Task: estimate the SG4 result for ordered CdS0.75Te0.25 (11-20) [R3m] (8.5 Å film).
Answer: E_vac − E_CBM 4.04 eV

Task: estimate the DFT (r2SCAN) result for Co2Fe3Pd (101) [P4/mmm] (10.4 Å film).
Answer: average nearest-neighbor distance ⟨dNN⟩ 2.433 Å, slab thickness between the outermost nuclei 9.544 Å and shortest interatomic distance 2.316 Å

Q: What does DFT (PBEsol) give for the (001) surface of Y5AuTe4 [I4/m] (9.1 Å film)?
A: The average DOS within approximately ±0.2 eV of the Fermi level is 0.699 states/eV per atom.

Q: What does hybrid DFT (HSE06) give for a neutral Nb vacancy in NbCuSe2 [P63mc] (32-atom cell)?
A: The average DOS within approximately ±0.4 eV of the Fermi level is 0.179 states/eV per atom.

Task: estimate the DFT (PBEsol) result for AcCuO6Te [P312] (remark: doubtful).
Answer: direction-averaged hole mass mh (harmonic mean) 4.416 mₑ

Q: What does DFT (PBEsol) give for In2TiZnN [P4/mmm]?
A: The average volume per atom is 17.4 Å³ per atom.

Task: estimate the HISS result for AgPdY2 (110) [P4/mmm] (14.9 Å film) (remark: doubtful).
Answer: average DOS within approximately ±0.2 eV of the Fermi level 0.555 states/eV per atom

Q: What does hybrid DFT (HSE06) give for AlGaMgSe2Te2 [C2]?
A: The computed electronic band gap is 2.45 eV.

Task: estimate the r2SCAN+rVV10 result for a neutral titanium antisite on the molybdenum site in AuMoTi2 [P4/mmm] (32-atom cell, from the pure elements).
Answer: formation energy E_f 0.45 eV

Task: estimate the SevenNet-l3i5 (machine-learned potential) result for K4Ag2SbBi [Amm2].
Answer: average volume per atom 36.2 Å³ per atom

Q: What does DFT-LDA give for HfS2SnTe2 [Imma]?
A: The average DOS within approximately ±0.4 eV of the Fermi level is 0.314 states/eV per atom.

Task: estimate the AM05 result for Ca3SrZn (010) [Cm] (4.1 Å film) (remark: doubtful: it includes the strain energy of another functional's geometry).
Answer: surface formation energy 0.74 J/m^2

Task: estimate the rVV10 result for GeSeTe [Pmm2].
Answer: E_f -0.07 eV per atom

Task: estimate the hybrid DFT (HSE06) result for CuPSe3Tl [P21/c] (remark: doubtful: it relaxed to a cell whose proportions differ from the given one's by over 8%).
Answer: computed width of the largest electronic gap close to EF 2.991 eV and computed energy gap between occupied and unoccupied states 2.991 eV

Q: What does DFT (PBEsol) give for a neutral vacant oxygen site in quadruple perovskite Cu3Fe4LuO12 (40-atom cell)?
A: The average DOS within approximately ±0.4 eV of the Fermi level is 0.622 states/eV per atom, the spin polarization around the Fermi energy is -34.92 %, the total spin moment per cell is 13.22 μ_B and the maximum atom-resolved spin moment is 2.005 μ_B.

Q: What does PET-OMat-S (machine-learned potential) give for Ta5Al [P2/m]?
A: The average volume per atom is 17.9 Å³ per atom.